DFT results

HSE06 hybrid DFT run on CaYPt2 (P4/mmm, #123), +1.5% [001] uniaxial strain finished: theoretical E_gap = 0.0 eV
DD-RSH-CAM+SOC run on SnTl2Se2O8 (R-3m, #166) finished: theoretical E_gap = 5.3 eV